Calculated properties

We ran HSE on Li3SbSe4 in I-42m and found that its calculated least direct gap is 2.50 eV, its calculated band gap with spin-orbit coupling is 2.29 eV and its calculated least direct gap with spin-orbit coupling is 2.38 eV. When K$_{2}$GaAlSe$_{4}$ in I$\bar{4}$ is calculated with HSE, the calculated least direct gap is 3.22 eV and the calculated band gap with spin-orbit coupling is 3.18 eV.